Simulation summary

According to WC, Ga2AlN2As (space group P3m1, #156) (constrained to the Ga2AlN2P lattice) has a DOS near E_F (about ±0.4 eV) of 0.111 states/eV per atom.
At the PBE+D3(BJ) level, SbSeI (space group Pnma) (-2.4% biaxial strain in the (100) plane) shows a strain energy per atom of 6.500 meV atom⁻¹ and an average in-plane stress (tensile positive) of -1.488 GPa.